Computed values

Calculations on Sc8AlGaN10 [R-3m] with PET-OMAD-S (machine-learned potential) yield a volume of 11 Å³ per atom.

Calculations on ZnCu2 [I4/mmm, tetragonal] with revPBE yield a volume of 13 Å³ per atom.